Q: What does HSE06-D3(BJ)//r2SCAN+rVV10 give for the reaction O-SnCl3* + H2O → O-SnCl2(OH)* + HCl (co-reactant's ligand exchange; following O-H* + SnCl4 → O-SnCl3* + HCl; the grafted Sn is bonded to one O of the surface) on OH-terminated α-cristobalite SiO$_2$(101) with 4.9 OH nm⁻² as single silanols (calculated in a cell of 1.63 square nanometers) (remark: not checked against measurements)?
A: The binding energy of the reactant to the surface (negative if bound) is -1.03 eV, the reaction energy after byproduct desorption, relative to the separated reactants is 0.36 eV, the reaction energy ΔE$_r$ before product desorption, referenced to the separated reactants is -0.14 eV and the energy required to desorb the gaseous product is 0.50 eV.

Q: What does r2SCAN on HSE06 geometries give for Pd on Si's site in beta-Si3N4 [P63/m] (charge 0, spin 1, about C1 symmetry, nucleus: Pd with 4 N at 1.88 to 2.05 Å, part of the defect and with the most spin) (remark: the ground state is unsure)?
A: The integrated spin magnetization in the atom's Voronoi volume is 0.817 electrons.

Q: What does r2SCAN ΔSCF on r2SCAN+rVV10 geometries give for an O atom (in C4H11O3P; bonded to H and P; donating an H bond to Cl; one of 2 alike) of reacted BuPO3H2 (bonded to the surface, from which Cl came loose) on Cl-covered Si(100)-p(2×1) with all dimers doubly occupied (one Cl per dimer Si) (0.42 nm⁻² coverage) (remark: not checked against measurements; other products may be lower)?
A: The core-level O 1s binding-energy shift (relative to O bonded to H and P in gaseous BuPO3H2) is -0.48 eV, the initial-state part of the O 1s shift (relative to O bonded to H and P in gaseous BuPO3H2) is 1.40 eV and the final-state (screening) part of the O 1s shift (relative to O bonded to H and P in gaseous BuPO3H2) is -1.88 eV.

Q: What does binary-encounter-Bethe (BEB) theory on G0W0 levels//ωB97X-D3(BJ) give for gaseous Sn(GeH3)Cl3 (name: trichloro(germyl)tin) (remark: not checked against measurements)?
A: The total electron ionization cross section at 12 eV is 0.237 Å², the total electron ionization cross section at 15 eV is 2.87 Å², the total electron ionization cross section at 20 eV is 7.72 Å², the total electron ionization cross section at 30 eV is 13.9 Å², the total electron ionization cross section at 50 eV is 18.1 Å² and the total electron ionization cross section at 70 eV is 18.5 Å².

Task: estimate the G0W0@ωB97X-D3(BJ)//ωB97X-D3(BJ) result for gaseous In(acac)3 (name: tris(acetylacetonato)indium) (remark: not checked against measurements).
Answer: binding energy of occupied level 2, counted from the highest, with levels of like energy grouped 9.4 eV, binding energy of occupied level 3, counted from the highest, with levels of like energy grouped 9.8 eV, binding energy of occupied level 4, counted from the highest, with levels of like energy grouped 10.7 eV, binding energy of occupied level 5, counted from the highest, with levels of like energy grouped 11.3 eV, binding energy of occupied level 6, counted from the highest, with levels of like energy grouped 12.1 eV and binding energy of occupied level 7, counted from the highest, with levels of like energy grouped 12.7 eV

Q: What does LAK with a full core hole on r2SCAN geometries give for an O atom (neighbours Zn at 1.92 Å (which has 4 O), In at 2.04 Å (5 O), In at 2.07 Å (6 O), Ga at 2.33 Å (5 O)) in non-crystalline In–Ga–Zn oxide with [In]:[Ga]:[Zn] = 2:1:1 (quenched, defect-free, sample ID 6, 1 eV broadening applied, energy calibrant: measured ZnO peak) (remark: not checked against measurements; a learned potential made the glass)?
A: The peak absorption cross section at the oxygen K edge (1st peak out of 4) is 0.95 Mb, the cross section at the 2nd of 4 maxima in the O K-edge NEXAFS is 0.93 Mb, the peak absorption cross section σ$_{peak}$ at the oxygen K edge (3rd peak out of 4) is 0.64 Mb and the peak absorption cross section σ$_{peak}$ at the oxygen K edge (4th peak out of 4) is 0.48 Mb.

Q: What does r2SCAN+rVV10 give for the etch step *GaBr2 + Br2(g) → *GaBr2-Br + Br (on 1 As), where Br is shared with In (Br2 splitting its Br-Br bond; once the site has reacted with 2 Br2) on In$_{0.5}$Ga$_{0.5}$As(110) at zero adsorbate coverage (simulation cell with a 1.46 nm² cross-section parallel to the surface) (remark: the alloy is an ordered stand-in; the reference surface relaxed to a lower form; the saddle covers only a later part of the step)?
A: The zero-point vibrational energy correction to the reaction barrier from the path's starting geometry is -0.01 eV and the ZPVE correction to the saddle-point energy relative to isolated reactants is 0.01 eV.

Q: What does r2SCAN on HSE06 geometries give for the ($\mathrm{La_{Zr}}$–$\mathrm{La_{Zr}}$) defect complex in zircon-type ZrSiO$_4$ (charge -1, spin 1/2, about Cs symmetry, nucleus: O with 1 Si at 1.60 Å, 1 Zr at 2.14 Å and 1 La at 2.53 Å, 2.44 Å from the atom with the most spin)?
A: The e²qQ/h for ¹⁷O is 3.32 MHz and the integrated spin magnetization in the atom's Voronoi volume is 0.158 electrons.

Task: estimate the optB88-vdW//rev-vdW-DF2 result for the Ni(CH$_2$CHCH$_2$)(CH$_2$CCH$_2$)–H bond-breaking step Ni(CH$_2$CHCH$_2$)$_2$* → Ni(CH$_2$CHCH$_2$)(CH$_2$CCH$_2$)* + H* on Ni-terminated δ-Ni$_2$Si(100) (b < a < c) with 4.8 I nm⁻² preadsorbed (1.05 nm² of surface per periodic cell) (remark: the same calculation in rev-vdW-DF2 missed its lab check on clean surfaces' barriers; the barrier may be too high, as the path starts above the reactants' lowest state; the layer rearranges into a higher form than its reference, and a lower one may exist; it binds differently on the clean surface).
Answer: transition-state energy relative to that on the clean surface, both referenced to the gas phase 2.44 eV

Task: estimate the B3LYP-D4/C-PCM with no outer waters result for the [Ga(C$_5$H$_7$NO$_4$)(H$_2$O)$_3$]⁺ cation in water (octahedral, singlet, ligand bound by 1 amine N and 2 carboxyl O; ligand, in any protonation state: L-glutamate).
Answer: bond distance d(O–H) for the H with the most positive atomic charge 0.974 Å, zero-point vibrational energy (ZPVE) 546.6 kJ mol⁻¹ and CN of Ga 6

Q: What does rev-vdW-DF2 give for Zr at one N site 4.8 Å deep in the N-terminated ε-TaN(10$\bar{1}$1) slab (zirconium relaxes away from the ideal site) (remark: this method missed its lab check on pure metals; metastable, as a structure with a displaced host atom lies over 1 eV lower)?
A: The substitutional formation energy of Zr on the N site relative to bulk Zr and NH$_3$(g) − 3/2 H$_2$ is 10.63 eV.

Q: What does r2SCAN molecular dynamics give for the recoil ejection of GeCl from the surface of Ge(111), with one Cl on each top Ge atom (kick along the outward normal to the group GeCl as a whole, which has 3 Ge-Ge bonds to the surface and whose Ge lies 2.16 Å below the highest atom, 1.25 nm² cell at 0 K, one trajectory after a recoil of 5.81 eV)?
A: The restoring force on the GeCl group at t = 181.24 fs is 0.43 eV/Å, the restoring force on the GeCl group at t = 221.42 fs is 0.35 eV/Å and the restoring force on the GeCl group at t = 261.61 fs is 0.25 eV/Å.

Task: estimate the HSE06 + one-dimensional multiphonon theory result for the ($\mathrm{Va_{O}}$–$\mathrm{S_{O}}$) defect complex in wurtzite ZnO (N↑ − N↓ equivalent to 0 μB at q = +2 and 1 μB at q = +1, higher-lying local minimum at q = +1) (remark: one charge is never the lowest (negative U); from an extrapolated curve; near or past the s-wave limit, so it only shows fast capture; such values missed their lab check badly, and real capture can be far faster).
Answer: direct nonradiative multiphonon electron capture cross section at T = 300 K, initial charge state +2 9.9e-13 cm², direct nonradiative multiphonon electron capture cross section at T = 150 K, initial charge state +2 5.6e-13 cm², direct nonradiative multiphonon electron capture cross section at T = 450 K, initial charge state +2 1.1e-12 cm², direct multiphonon electron capture coefficient at 300 K for the defect in charge state +2 2.3e-05 cm³/s and E$_a$ of the electron capture cross section around 300 K, defect initially in charge state +2 0.01 eV

Q: What does r2SCAN with half a core hole give for an O atom (neighbours Ga at 1.82 Å (which has 4 O), Ga at 1.86 Å (3 O), Zn at 1.95 Å (3 O); 2.93 Å from the defect) at an O vacancy (charge 0; the missing O was bonded to 3 Ga; nearest metals Ga at 1.4 Å, Ga at 1.6 Å, Ga at 2.6 Å, Ga at 3.3 Å and Ga at 3.3 Å) in amorphous Ga-Zn-O with Ga:Zn = 5:1 (broadening of 1 eV, energy axis shifted so the ZnO peak matches experiment) (remark: such values missed their lab check; a learned potential made the glass; includes a lasting rearrangement of the glass)?
A: The O K-edge XANES onset energy at σ = 0.25 Mb is 532.78 eV, the E$_{centroid}$ (O K-edge XAS, 528–548 eV) is 539.28 eV, the location of the 1st of 3 maxima in the O K-edge absorption cross-section is 534.7 eV, the E$_{peak}$ (O K-edge XAS, 2nd of 3 peaks) is 538.0 eV and the O K-edge photoabsorption peak location (no. 3 of 3) is 541.2 eV.

Task: estimate the hybrid DFT (HSE06) result for Al on Hf's site next to N on O's site in HfZrO4 [Pc] (polar orthorhombic phase, Hf and Zr in alternate (001) planes, charge +1, spin 1/2, on the O site with 2 Hf and 1 Zr at a mean 2.11 Å, about C1 symmetry, nucleus: O with 1 Al at 1.92 Å and 2 Zr at 2.05 to 2.14 Å, 2.66 Å from the atom with the most spin).
Answer: PAW-sphere p spin population of the atom 0.014 electrons

Task: estimate the r2SCAN+rVV10 result for an isolated Hf adatom at a close-packed step edge of Cu(100) (remark: this method missed its lab check on barriers; the adatom is metastable, as it's lower once it enters or rearranges the surface).
Answer: diffusion barrier for hops on the terrace above the step 0.594 eV, edge-diffusion activation barrier at the lower step edge (hop mechanism) 0.347 eV, activation energy for hopping down over the step edge, starting at the upper edge 1.367 eV, step-edge (Ehrlich–Schwoebel) barrier for interlayer hopping, descent saddle minus terrace saddle 1.019 eV, E$_a$ for step descent by exchange (initial state at the upper step edge) 0.258 eV and Ehrlich–Schwoebel barrier for exchange (step-descent saddle energy minus terrace saddle energy) -0.091 eV

Task: estimate the DFT (r2SCAN) result for oxygen interstitial defect in a-In-Zn-O, In/Zn = 1/1 (at a site where it rests at charge 0 as a peroxide ion, with O bonded to Zn at 1.99 Å, Zn at 2.16 Å, In at 2.21 Å, and O bonded to Zn at 2.12 Å, Zn at 2.19 Å, In at 2.30 Å) (remark: a learned potential made the glass; not checked against measurements, and a related check on crystals missed; the RPA puts such levels lower in energy; one site in one model; includes a lasting rearrangement of the glass).
Answer: (0/2-) level's depth below the conduction band minimum 0.44 eV

Task: estimate the DFT (r2SCAN) result for an O atom (bonded to 1 In, 1 Ga and 1 Zn; 2.82 Å from the defect) at an O vacancy (charge 0; the missing O was bonded to 2 In and 1 Ga; nearest metals Ga at 1.5 Å, In at 1.7 Å, In at 2.5 Å, Ga at 2.8 Å and Zn at 3.1 Å) in non-crystalline In–Ga–Zn oxide with [In]:[Ga]:[Zn] = 2:3:1 (remark: such values missed their lab check; a learned potential made the glass).
Answer: oxygen-17 quadrupolar coupling C_Q 5.85 MHz and EFG asymmetry parameter η 0.52

Q: What does PW6B95-D3(BJ)//ωB97X-D3(BJ) give for an intermediate of the gas-phase reaction RuCp2 + Si(NH2)(OSiH3)3 → Ru(NH2)Cp + Si(OSiH3)3(cyclo[CHCHCHCHCH]) (singlet, with both the old and the new bonds; second reactant: a molecular model of an amino group on oxide; surface modeled: silicon oxynitride) (remark: not checked against measurements)?
A: The relative enthalpy ΔH at 298 K (isolated reactants taken as zero) is 170.8 kJ mol⁻¹.

Q: What does ωB97M-V//ωB97X-D3(BJ) give for the reaction of PtF$_6$ with CH$_3$OH to form Pt(CH$_3$O)F$_5$ and HF in the gas phase (remark: this method missed its lab check on transition metals' reaction enthalpies; a species has a lower, rearranged form; strong spin-orbit coupling is left out)?
A: The H(products) − H(reactants) at 298 K is -162.6 kJ mol⁻¹, the ΔG$_r$ at 1 bar and 100 °C is -163.7 kJ mol⁻¹, the ΔG$_r$ at 1 bar and 200 °C is -164.1 kJ mol⁻¹, the ΔG$_r$ at 1 bar and 300 °C is -164.9 kJ mol⁻¹ and the ΔG$_r$ at 1 bar and 400 °C is -165.8 kJ mol⁻¹.

Q: What does LAK on r2SCAN geometries give for an O atom (bonded to 4 Ga; to 3 Ga without the defect; 3.64 Å from the defect) at an O vacancy holding one H (charge -1; as H on metal; the missing O was bonded to 3 Ga; nearest metals Ga at 1.9 Å, Ga at 2.1 Å, Ga at 2.2 Å, Ga at 3.2 Å and Ga at 3.3 Å) in amorphous In-Ga-O with In:Ga = 1:5 (remark: such values missed their lab check; a learned potential made the glass; metals trap two of the electrons, and in HSE06 such forms are almost never as stable as charge +1; the sign means little, as η is near 1)?
A: The oxygen-17 quadrupolar coupling C_Q is -1.61 MHz.

Task: estimate the r2SCAN+rVV10 result for ZrO$_2$ + 3.12 at.% Mg + 3.12 at.% Mo (cation basis), orthorhombic Pbca, antipolar (fully relaxed, single Zr$_{30}$MgMoO$_{64}$ SQS).
Answer: effective number of nearest neighbors of Mg 6.3, average bond length of Mg 2.170 Å, effective number of nearest neighbors of Zr 6.8, average bond length of Zr 2.146 Å, effective number of nearest neighbors of Mo 6.4 and average bond length of Mo 1.976 Å

Q: What does DFT (r2SCAN) give for Ar bound to the Si vacancy in TiSi$_2$ [Fddd] (Ar coordinated by 5 Ti and 9 Si)?
A: The QTAIM atomic charge q(Ar) is -0.26 e and the Ar Bader volume is 15.4 Å³.

Q: What does r2SCAN+rVV10 with HSE06 band edges give for $\mathrm{B_{i}}$ in galena (PbS) (remark: a lower state may be missing; this method missed its lab check on levels)?
A: The zero-phonon energy for hole capture at a centre of charge +1 is 0.61 eV, the reorganisation energy λ for hole capture by a centre of charge +1 is 0.25 eV, the average phonon energy for hole capture in charge state +1 is 42 meV, the classical hole capture barrier from the configuration coordinate diagram (initial charge +1) is 0.14 eV and the free-to-bound emission linewidth at 300 K (hole capture in charge state +1) is 0.29 eV.